Calculated properties

* hydroxylated wurtzite ZnO(0001) surface with 5.6 OH per nm² in bridge sites, surface Zn atom (bonded to 3 O, and to N of the adsorbate; 1.1 Å below the adsorbate-free surface's top heavy atom) beside the adsorbed product of the step O-H* + Hf(NMe2)4 → O-Hf(NMe2)3* + HNMe2, surface coverage 0.92 nm⁻²: HSE06 ΔSCF on r²SCAN+rVV10 geometries (remark: its lab check passed, but had no case like this; the slab has an unscreened polarization field; the slab's own field lowers the top's lines by roughly 0.2 eV against the substrate's; the product may have lower forms) Zn 2p3/2 CLS relative to the substrate component 0.22 eV
* InGaZnO4 (amorphous, 6.9 surface OH per nm²), surface Zn atom (bonded to 4 O; 1.1 Å below the adsorbate-free surface's top heavy atom) beside intact adsorbed MoF6, surface coverage 0.86 nm⁻²: PBEsol ΔSCF on r²SCAN+rVV10 geometries (remark: its lab check passed, but had no case like this; one small patch, and a learned potential made the glass; the surface is metastable, as it has a lower form; at best metastable, as a reacted form is lower; a bond of the surface opens) Zn 2p3/2 CLS relative to the substrate component 1.02 eV